compound & space group & system & functional & remark & result & observed \\
\hline
rhombohedral HfMoCN & R3m, #160 & same cell size and shape as TiMoCN & SCAN & - & near-Fermi-level density of states (DOS, window half-width ≈ 0.2 eV) 0.313 states/eV per atom; Fermi velocity averaged over the Fermi surface 6.334 10⁵ m/s & - \\
TiMoSe2Te2 & P-6m2 & - & PBE+D3(BJ) & - & mean atomic volume 22.3 Å³ per atom & - \\
rhombohedral Mn-Co-Pb-Ga compound MnCo3PbGa3 & R3, #146 & - & MACE-MPA-0 (machine-learned potential) & doubtful: it relaxed to a cell whose proportions differ from the given one's by over 8% & stiffness matrix element C44 48.67 GPa; Hill-averaged Poisson ratio 0.351; polycrystalline P-wave velocity 4.064 km/s; transverse sound velocity v_t of the polycrystalline aggregate 1.947 km/s; θ_D^el 267.0 K & - \\
tetragonal HgSnS2 (mercury tin sulfide) & P4mm, #99 & - & DFT (PBE) & doubtful: it includes the strain energy of another functional's geometry & formation enthalpy -0.06 eV per atom & - \\
trigonal Zn3Si2GeN6 & P31m, #157 & uniaxial strain ∥ [11-20]: +0.8% & DFT (PBE) & - & strain energy per atom 0.443 meV/atom; longitudinal stress in uniaxial tension (+) or compression (−) 1.742 GPa & - \\
monoclinic FePdAs2Se2 & P2_1, #4 & at 5 GPa & PET-OMAD-S (machine-learned potential) & - & mean atomic volume 16.1 Å³ per atom & - \\
Ge3Si & P-4m2 & - & DFT (PBE) & - & θ_D^el 390.3 K & - \\
trigonal HfSiC2 & P3m1, #156 & - & DFT (PBEsol) & - & near-Fermi-level density of states (DOS, window half-width ≈ 0.4 eV) 0.388 states/eV per atom & - \\
orthorhombic Ti3VSi4 (titanium vanadium silicide) & Pmmm, #47 & uniaxial strain ∥ [100]: +2.4% & DFT (PBEsol) & - & near-Fermi-level density of states (DOS, window half-width ≈ 0.2 eV) 0.673 states/eV per atom; longitudinal stress in uniaxial tension (+) or compression (−) 3.136 GPa & - \\
La2V2O9 & C2/m & at 5 GPa & DFT (PBEsol) & - & unit-cell edge length a 14.72 Å; lattice parameter b 3.686 Å; lattice parameter c 6.285 Å; density ρ 5.304 g/cm3; average nearest-neighbor distance 1.901 Å; d_min(La–first shell) 2.254 Å & - \\
cubic titanium & Im-3m, #229 & - & revTPSS & - & theoretical bandgap energy 0.00 eV & band gap = 0 eV (β (bcc), metallic, no gap) \\
rhombohedral ordered In1.5Ga0.5O3 & R3, #146 & under biaxial strain of +2% in the (0001) plane & DFT (PBE) & - & average in-plane stress (tensile positive) 6.152 GPa & - \\
tetragonal ordered Hf0.5Zr0.5SiO4 & I-4m2, #119 & under biaxial strain of +3% in the (001) plane & DFT-LDA & - & unit-cell edge length a 6.738 Å; lattice parameter c 5.830 Å; density ρ 5.695 g/cm3; average nearest-neighbor distance 1.719 Å; d_min(Zr–first shell) 2.180 Å; maximum distance from Zr to its first-shell neighbors 2.224 Å & - \\
PtCu3Al8 & C222 & +1.5% biaxial strain in the (001) plane & DFT (PBE) & - & near-Fermi-level density of states (DOS, window half-width ≈ 0.4 eV) 0.398 states/eV per atom; strain energy per atom 3.218 meV/atom; average in-plane stress (tensile positive) 2.069 GPa & - \\
Si7C3 & Imm2 & at 16 GPa & DFT (PBEsol) & - & density ρ 3.303 g/cm3; average nearest-neighbor distance 1.939 Å; d_min(C–first shell) 1.566 Å; maximum distance from C to its first-shell neighbors 1.865 Å; ΔV/V_0 -17.67 % & - \\
Li2FeCoP2 & P-4m2 & +1% biaxial strain in the (001) plane, other dimensions held & DFT (PBE) & - & average nearest-neighbor distance 2.351 Å; d_min(Li–first shell) 2.613 Å; maximum distance from Li to its first-shell neighbors 2.738 Å & - \\